- Mo/Al(111) (single adatom, 3% biaxial compression): r²SCAN+rVV10 (remark: this method missed its lab check on metal adatoms; functionals disagree on its spin; one such structure, met by chance) adsorption energy from the isolated gas-phase atom, surface-incorporated or rearranged configuration -5.591 eV
- a single W adatom on two layers of pseudomorphic Ag on Ru(0001): r²SCAN+rVV10 (remark: this method missed its lab check on metal adatoms; the added element's arrangement is assumed; one such structure, met by chance) adsorption energy from the isolated gas-phase atom, surface-incorporated or rearranged configuration -2.980 eV
- a single W adatom on two layers of pseudomorphic Cu on W(110): r²SCAN+rVV10 (remark: this method missed its lab check on metal adatoms; probably depends on the cell's size; functionals disagree on its spin; the added element's arrangement is assumed; one such structure, met by chance) adsorption energy from the isolated gas-phase atom, surface-incorporated or rearranged configuration -7.804 eV